Q: What does r2SCAN+rVV10 give for TiAlN2 (P3m1, No. 156)?
A: The density of states within about 0.4 eV of the Fermi level is 0.433 states/eV per atom.

Q: What does r2SCAN meta-GGA give for ZnCu2Al2S6 (P1)?
A: The density of states within about 0.4 eV of the Fermi level is 0.485 states/eV per atom.

Task: estimate the GGA-PBEsol result for Zr8Fe3Pt (C222, No. 21) ([001]–[010] shear strain: +1.2%).
Answer: density of states within about 0.4 eV of the Fermi level 1.141 states/eV per atom, energy relative to the unstrained cell 0.112 meV/atom and shear stress 0.160 GPa

Q: What does OFR2 give for Ga3Al5N7Sb (P3m1)?
A: The density of states within about 0.4 eV of the Fermi level is 0.079 states/eV per atom.

Task: estimate the GGA-PBEsol result for TaWRh4Ni2 (P1, No. 1).
Answer: density of states within about 0.4 eV of the Fermi level 0.662 states/eV per atom and energy relative to the Amm2 order 4.416 meV/atom

Q: What does TPSS give for PbSi5 (Fmm2)?
A: The density of states within about 0.4 eV of the Fermi level is 0.113 states/eV per atom.

Task: estimate the HSE06 hybrid DFT result for Y4SiPTeSe (Imma, No. 74) (C2/m configuration, 50% heteroatomic pairs).
Answer: density of states within about 0.4 eV of the Fermi level 0.239 states/eV per atom

Task: estimate the GGA-PBEsol result for La2GaAl2Sn (P-6m2) (P-6m2 order with 25% unlike pairs).
Answer: density of states within about 0.4 eV of the Fermi level 0.525 states/eV per atom

Task: estimate the optB88-vdW result for C20H16Br4FeS8Se8 (P-1).
Answer: density of states within about 0.4 eV of the Fermi level 0.128 states/eV per atom, spin polarisation near the Fermi level -42.37 % and largest spin moment on one atom 3.579 μB

Q: What does GGA-PBEsol give for CoNiIn12 (I4/mmm, No. 139)?
A: The density of states within about 0.4 eV of the Fermi level is 0.547 states/eV per atom.

Task: estimate the GGA-PBEsol result for Ti2PtSiGe (Cmmm, No. 65) (remark: doubtful: the average over energy may be far from the value at the Fermi level itself, and can even change the other way).
Answer: density of states within about 0.4 eV of the Fermi level 0.643 states/eV per atom

Q: What does r2SCAN+SOC give for Au6Sn2Bi3Sb (Amm2, No. 38)?
A: The density of states within about 0.4 eV of the Fermi level is 0.413 states/eV per atom.

Q: What does DFT-LDA give for W4Ge3Si5 (Cm, No. 8)?
A: The density of states within about 0.4 eV of the Fermi level is 0.176 states/eV per atom.

Q: What does r2SCAN meta-GGA give for HfSe (Cmcm)?
A: The density of states within about 0.4 eV of the Fermi level is 0.305 states/eV per atom.

Task: estimate the rVV10 result for V2SnPt2S10 (Cm, No. 8).
Answer: density of states within about 0.4 eV of the Fermi level 0.397 states/eV per atom, spin polarisation near the Fermi level 46.93 % and largest spin moment on one atom 1.060 μB

Q: What does LDA (VWN) give for MnAu5Al (P4/mmm, No. 123)?
A: The density of states within about 0.4 eV of the Fermi level is 0.399 states/eV per atom and the largest spin moment on one atom is 4.106 μB.